When the K6Bi2O (20-3) surface in C2/c is calculated with r2SCAN+rVV10, the surface energy is 0.3 J m⁻².